Computed values

According to DFT-PBEsol, In3FeIr4O14 (R-3m) has a K_0 of 190 GPa.

According to PET-OMat-S (machine-learned potential), tetragonal Ag4Sn (I4/m) has a K_0 of 78 GPa.

At the DFT-PBEsol level, Y5NiSe4 (I4/m) shows a K_0 of 80 GPa.

According to MACE-MPA-0 (machine-learned potential), monoclinic HfLi4Hg (C2/m) has a K_0 of 27 GPa.

According to PET-OMAD-S (machine-learned potential), monoclinic Sn6Se4S (C2) has a K_0 of 40 GPa.

According to DFT-HSE06, tetragonal Ni12ZnSb3 (P4/mmm) has a K_0 of 186 GPa.

At the DFT-PBEsol level, Sn3SiO8 (Immm) shows a K_0 of 205 GPa.

According to DFT-PBEsol, Mg7Sn (I4/mmm) has a K_0 of 41 GPa.

According to DFT-PBEsol, tetragonal HfTi2Zn3 (P4/mmm) has a K_0 of 126 GPa.

According to MACE-MPA-0 (machine-learned potential), ScTi4In5 (P4/mmm) has a K_0 of 90 GPa.

At the MACE-MPA-0 (machine-learned potential) level, tetragonal CaPtGeSi2 (I4mm) shows a K_0 of 95 GPa.

At the MACE-MPA-0 (machine-learned potential) level, monoclinic Ba3Pd2Ge4 (C2/m) shows a K_0 of 45 GPa.

At the PET-OMat-S (machine-learned potential) level, monoclinic Li2Hf3ZrN6 (Cm) shows a K_0 of 130 GPa.

At the DFT-PBEsol level, tetragonal Zr2Rh2Au (P4/mbm) shows a K_0 of 174 GPa.

According to SevenNet-0 (machine-learned potential), cubic cesium sodium yttrium chloride (Cs2NaYCl6) (Fm-3m) has a K_0 of 18 GPa.

According to SevenNet-l3i5 (machine-learned potential), BaInAlTe4 (P4/nbm) has a K_0 of 22 GPa.